PBE+D3(BJ) predicts that Al4Se3S (P3m1, trigonal) (remark: without LO-TO splitting) has a top zone-centre optical mode of 471 cm⁻¹.
r²SCAN+D3(BJ) predicts that CuAlTi2O6 (R3) (remark: without LO-TO splitting) has a top zone-centre optical mode of 736 cm⁻¹.